B2 GdAl by DFT-PBEsol -> net magnetic moment μ 3.52 Bohr magnetons per atom
rhombohedral intermetallic Fe4Ni (No. 166), (0001) surface, 10.0 Å film by SOGGA -> net magnetic moment μ 2.29 Bohr magnetons per atom